Simulation summary

- [Co(OH)(H₂O)₅]+ (solvent: water), octahedral coordination, spin quartet: ωB97M-V/SMD//B3LYP-D4 with no outer waters Wiberg bond order from Co to hydroxide 0.35, lowest Wiberg bond order from Co to water 0.13, highest Wiberg bond order from Co to water 0.14